- amorphous Sb40Se47S13: r2SCAN+rVV10 (remark: a learned potential made the glass; this method failed its lab check; its conductivities tend to be low) harmonic (Allen-Feldman) thermal conductivity at 600 K 0.187 W m⁻¹ K⁻¹
- glassy La0.31Ti0.3Ta0.28W0.11O2.1: r2SCAN+rVV10 (remark: a learned potential made the glass) mass per unit volume 6.305 g/cc, elastic modulus (E) 88.136 GPa, ⟨CN_cation⟩ 6.296, bond length (mean) 2.164 Å, formation energy per atom -3.271 eV per atom
- glassy In0.5Si0.3Zn0.2O1.55: r2SCAN+rVV10 (remark: a learned potential made the glass; this method failed its lab check; its conductivities tend to be low) harmonic (Allen-Feldman) thermal conductivity at 600 K 0.726 W m⁻¹ K⁻¹
- glassy B0.51Mg0.26Si0.13Ca0.1O1.38: r2SCAN with HSE06's shift (remark: a learned potential made the glass) computed Tauc optical gap 6.624 eV, refractive index at a wavelength of 633 nm 1.582
- glassy Se0.76Sn0.13Sb0.06Ge0.05: r2SCAN+rVV10 (remark: a learned potential made the glass) phonon heat capacity Cv(100 K) in the harmonic approximation 0.210 J g⁻¹ K⁻¹, phonon heat capacity Cv(150 K) in the harmonic approximation 0.245 J g⁻¹ K⁻¹, phonon heat capacity Cv(200 K) in the harmonic approximation 0.262 J g⁻¹ K⁻¹, phonon heat capacity Cv(250 K) in the harmonic approximation 0.271 J g⁻¹ K⁻¹, phonon heat capacity Cv(300 K) in the harmonic approximation 0.276 J g⁻¹ K⁻¹, phonon heat capacity Cv(400 K) in the harmonic approximation 0.281 J g⁻¹ K⁻¹
- glassy Zn0.4Si0.33B0.27O1.47: r2SCAN (remark: a learned potential made the glass) static relative permittivity εr 6.701
- glassy silicon aluminum yttrium oxynitride (Al/(Si+Al+Y) = 0.34, Y/(Si+Al+Y) = 0.21, N/(N+O) = 0.12): a learned potential density (d) 3.234 g/cc, number density 77.386 atoms/nm³, ⟨CN_cation⟩ 4.624
- glassy Al0.34Nb0.11Te0.55O1.89: r2SCAN (remark: a learned potential made the glass) static relative permittivity εr 14.259
- glassy carbon-hydrogen (58 at.% C and 42 at.% H, 1.477 g/cm3): r2SCAN+rVV10 (remark: a learned potential made the glass) phonon heat capacity Cv(500 K) in the harmonic approximation 1.75 J g⁻¹ K⁻¹, phonon heat capacity Cv(600 K) in the harmonic approximation 1.99 J g⁻¹ K⁻¹
- glassy Zr0.47Ti0.31Hf0.11Y0.11O1.94: r2SCAN+rVV10 (remark: a learned potential made the glass) phonon heat capacity Cv(500 K) in the harmonic approximation 0.552 J g⁻¹ K⁻¹, phonon heat capacity Cv(600 K) in the harmonic approximation 0.571 J g⁻¹ K⁻¹
- glassy Si-N (27 at.% N, balance Si, 2.443 g/cm3): r2SCAN+rVV10 (remark: a learned potential made the glass; this method failed its lab check; its conductivities tend to be low) harmonic (Allen-Feldman) thermal conductivity at 100 K 0.426 W m⁻¹ K⁻¹, harmonic (Allen-Feldman) thermal conductivity at 150 K 0.595 W m⁻¹ K⁻¹, harmonic (Allen-Feldman) thermal conductivity at 200 K 0.700 W m⁻¹ K⁻¹, harmonic (Allen-Feldman) thermal conductivity at 250 K 0.766 W m⁻¹ K⁻¹, harmonic (Allen-Feldman) thermal conductivity at 400 K 0.858 W m⁻¹ K⁻¹, harmonic (Allen-Feldman) thermal conductivity at 500 K 0.884 W m⁻¹ K⁻¹
- glassy Si0.56Ge0.24Na0.15B0.05O1.75: r2SCAN (remark: a learned potential made the glass) static relative permittivity εr 5.121
- amorphous Zn67W20Ge13 oxide: r2SCAN+rVV10 (remark: a learned potential made the glass) mean Born effective charge (BEC) on germanium atoms 3.40 e, mean Born effective charge (BEC) on oxygen atoms -1.95 e, mean Born effective charge (BEC) on tungsten atoms 5.27 e, mean Born effective charge (BEC) on zinc atoms 2.23 e
- glassy Sc2O3-Al2O3-SiO2 (molar ratio 12.2:22:65.8): r2SCAN+rVV10 (remark: a learned potential made the glass) phonon heat capacity Cv(500 K) in the harmonic approximation 0.949 J g⁻¹ K⁻¹, phonon heat capacity Cv(600 K) in the harmonic approximation 1.00 J g⁻¹ K⁻¹
- glassy boron-carbon-hydrogen (35 at.% B, 56 at.% C and 9 at.% H, 2.450 g/cm3): r2SCAN+rVV10 (remark: a learned potential made the glass) Cahill–Pohl κ_min at 300 K 1.9 W m⁻¹ K⁻¹, glass-limit thermal conductivity from Cahill's formula for T ≫ ΘD 4.2 W m⁻¹ K⁻¹, longitudinal elastic wave speed 13.0 km s⁻¹, transverse sound speed cT 7.63 km s⁻¹
- glassy La0.52Hf0.48O1.74: r2SCAN+rVV10 (remark: a learned potential made the glass; this method failed its lab check; its conductivities tend to be low) thermal conductivity at 300 K from Allen-Feldman theory 0.734 W m⁻¹ K⁻¹, thermal diffusivity κ/(ρc) at 300 K 0.328 mm²/s
- amorphous Al60Ti40 oxide: r2SCAN+rVV10 (remark: a learned potential made the glass; this method failed its lab check; its conductivities tend to be low) harmonic (Allen-Feldman) thermal conductivity at 100 K 0.544 W m⁻¹ K⁻¹, harmonic (Allen-Feldman) thermal conductivity at 150 K 0.849 W m⁻¹ K⁻¹, harmonic (Allen-Feldman) thermal conductivity at 200 K 1.08 W m⁻¹ K⁻¹, harmonic (Allen-Feldman) thermal conductivity at 250 K 1.25 W m⁻¹ K⁻¹, harmonic (Allen-Feldman) thermal conductivity at 400 K 1.53 W m⁻¹ K⁻¹, harmonic (Allen-Feldman) thermal conductivity at 500 K 1.63 W m⁻¹ K⁻¹
- glassy In0.47Zn0.27Sn0.26Ox: r2SCAN with HSE06's shift (remark: a learned potential made the glass) refractive index at a wavelength of 633 nm 2.134
- glassy aluminum hafnium magnesium silicon oxynitride (Hf/(Al+Hf+Mg+Si) = 0.26, Mg/(Al+Hf+Mg+Si) = 0.21, Si/(Al+Hf+Mg+Si) = 0.05, N/(N+O) = 0.43): r2SCAN+rVV10 (remark: a learned potential made the glass) mass per unit volume 5.154 g/cc, elastic modulus (E) 159.115 GPa, ⟨CN_cation⟩ 4.641, bond length (mean) 1.970 Å, formation energy per atom -2.420 eV per atom
- glassy O-Al-Si (25 at.% Al and 12.5 at.% Si, balance O), C(O) center, avg. over sites: HSE06 (remark: this method failed its lab check; a learned potential made the glass; HSE06 spreads holes too much in silica) (1+/2+) level relative to the valence band maximum 2.66 eV, (1+/2+) level's depth below the conduction band minimum 3.08 eV, (0/1+) level relative to the valence band maximum 2.73 eV, (0/1+) level's depth below the conduction band minimum 3.01 eV, (1−/0) level relative to the valence band maximum 3.12 eV, (1−/0) level's depth below the conduction band minimum 2.62 eV
- glassy Si0.37B0.33Al0.3O1.69: r2SCAN+rVV10 (remark: a learned potential made the glass; this method failed its lab check; its conductivities tend to be low) harmonic (Allen-Feldman) thermal conductivity at 100 K 0.393 W m⁻¹ K⁻¹, harmonic (Allen-Feldman) thermal conductivity at 150 K 0.548 W m⁻¹ K⁻¹, harmonic (Allen-Feldman) thermal conductivity at 200 K 0.661 W m⁻¹ K⁻¹, harmonic (Allen-Feldman) thermal conductivity at 250 K 0.744 W m⁻¹ K⁻¹, harmonic (Allen-Feldman) thermal conductivity at 400 K 0.895 W m⁻¹ K⁻¹, harmonic (Allen-Feldman) thermal conductivity at 500 K 0.950 W m⁻¹ K⁻¹
- glassy Si0.64C0.26O0.1 (2.358 g/cm3): r2SCAN+rVV10 (remark: a learned potential made the glass) Cahill–Pohl κ_min at 300 K 1.2 W m⁻¹ K⁻¹, glass-limit thermal conductivity from Cahill's formula for T ≫ ΘD 1.6 W m⁻¹ K⁻¹, longitudinal elastic wave speed 7.98 km s⁻¹, transverse sound speed cT 4.96 km s⁻¹
- glassy Si-N (18 at.% N, balance Si, 2.577 g/cm3): r2SCAN+rVV10 (remark: a learned potential made the glass) p 2.2 GPa
- melt-quenched amorphous Fe0.72Co0.18P0.1: r2SCAN (remark: a learned potential made the glass; some cells are partly ordered; this method failed its lab check) lattice thermal conductivity κL at 300 K 0.94 W m⁻¹ K⁻¹